DFT results

According to CCSD(T)//ωB97X-D3(BJ), the gas-phase dissociative electron attachment e⁻ + YH(NHMe)2 → YH(NHMe) + NHMe⁻ (remark: not checked against measurements) has a thermochemical threshold at 0 K of 3.54 eV.